1. C16H22Br6F2Sb2Sn (P-1): SevenNet-l3i5+D3(BJ) (machine-learned potential) ΔE_f -0.23 eV atom⁻¹
2. TaNbAsBi (Cm): r²SCAN ΔE_f -0.15 eV atom⁻¹